Within DFT-r2SCAN, H in an interstitial position adjacent to an As monovacancy in cubic boron arsenide in No. 216 (remark: v_As–H_i(0) can rearrange into a lower defect; v_As–H_i can rearrange into a lower defect) is found to have a transition level ε(0/+) measured from the VBM of 0.19 eV.
Within DD-RSH-CAM, an Al dopant on a Be site in HgBeS$_2$ in No. 122 is found to have a transition level ε(0/+) measured from the VBM of 2.83 eV and a transition level ε(0/+) measured down from the CBM of 0.02 eV.